{"formula": "Al", "sg": "Fm-3m", "case": "Ga dissolved", "xc": "RPBE on r2SCAN geometries", "remark": "the same calculation in r2SCAN missed its lab check on differences between solutes", "equilibrium activation energy for diffusion by the vacancy mechanism, relative to its most stable site [eV]": 1.08}
{"formula": "Os", "sg": "P63/mmc", "case": "Sn dissolved", "xc": "DFT-r2SCAN", "remark": "this method missed its lab check on differences between solutes", "equilibrium activation energy for diffusion by the vacancy mechanism, relative to its most stable site [eV]": 5.83}
{"formula": "Hf", "sg": "P63/mmc", "case": "dissolved La", "xc": "optB86b-vdW on r2SCAN geometries", "remark": "the same calculation in r2SCAN missed its lab check on differences between solutes", "equilibrium activation energy for diffusion by the vacancy mechanism, relative to its most stable site [eV]": 2.95}
{"formula": "Re", "sg": "P63/mmc", "case": "Li dissolved", "xc": "PBEsol on r2SCAN geometries", "remark": "the same calculation in r2SCAN missed its lab check on differences between solutes", "equilibrium activation energy for diffusion by the vacancy mechanism, relative to its most stable site [eV]": 5.05}